First-principles data

| Compound | Symmetry | System | Theory | Result |
|---|---|---|---|---|
| NbSe₃ | #11 | - | TM | DOS within ~0.4 eV of E_F 0.332 states/eV per atom |
| Ti3Te4 | - | (110) film, about 7 Å thick, with Se for the outermost Te | PBEsol | DOS within ~0.2 eV of E_F 0.908 states/eV per atom; spin polarization near the Fermi level 8.49 %; largest atomic spin magnetic moment 0.273 μ_B |
| Sn₂PbTeO₄Br₂ | #38 | - | MACE-MPA-0 (machine-learned potential) | incompressibility 48 GPa |
| Fe₃Co₄NiB₄ | #38 | chromium dopant on an iron site (next to 4 B, 6 Co, 4 Fe and 1 Ni), sublattice concentration 1/9 | HSE06 | DOS within ~0.4 eV of E_F 0.266 states/eV per atom; spin polarization near the Fermi level -23.36 %; cell spin magnetic moment 42.63 μ_B; largest atomic spin magnetic moment 2.877 μ_B |